We ran r²SCAN+SOC on Hg4Sr2Ba [No. 71] and found that its electronic DOS in a window of about ±0.2 eV centered on the Fermi energy is 0.708 states/eV per atom.
When Z phase (CrNbN) is calculated with DFT-HSE06, the electronic DOS in a window of about ±0.2 eV centered on the Fermi energy is 0.295 states/eV per atom, the Voigt–Reuss–Hill shear modulus is 195.5 GPa, the Hill Young's modulus EH is 486.7 GPa, the elastic stiffness coefficient c11 is 637.2 GPa, the elastic stiffness coefficient c12 is 261.6 GPa and the elastic stiffness coefficient c13 is 144.7 GPa.
When IrErSi3 [No. 107] is calculated with MGGAC, the electronic DOS in a window of about ±0.2 eV centered on the Fermi energy is 1.092 states/eV per atom, the spin polarization around the Fermi energy is -79.70 % and the max. atomic spin moment ms is 2.629 Bohr magnetons.
When rocksalt CdO (+1.6% (001) biaxial strain) is calculated with optB86b-vdW, the electronic DOS in a window of about ±0.2 eV centered on the Fermi energy is 0.205 states/eV per atom, the mean Fermi speed is 2.195 10⁵ m/s, the strain energy is 3.797 meV atom⁻¹ and the average in-plane normal stress (+ tensile, − compressive) is 2.982 GPa.
We ran MS0 on Zr3S4Te2 [No. 156] (at a pressure of 1.5 GPa) and found that its electronic DOS in a window of about ±0.2 eV centered on the Fermi energy is 0.233 states/eV per atom.
When NiPtIr2 [No. 63] is calculated with DFT-HSE06, the electronic DOS in a window of about ±0.2 eV centered on the Fermi energy is 0.799 states/eV per atom.
When La2TiZnAs2O2 [P-4m2] is calculated with DFT-HSE06, the electronic DOS in a window of about ±0.2 eV centered on the Fermi energy is 0.348 states/eV per atom, the Voigt–Reuss–Hill shear modulus is 45.21 GPa, the Hill Young's modulus EH is 114.6 GPa, the elastic stiffness coefficient c11 is 165.3 GPa, the elastic stiffness coefficient c12 is 51.67 GPa and the elastic stiffness coefficient c13 is 50.34 GPa.
When Sc3Co4Zn [R-3m] is calculated with HLE17, the electronic DOS in a window of about ±0.2 eV centered on the Fermi energy is 0.443 states/eV per atom.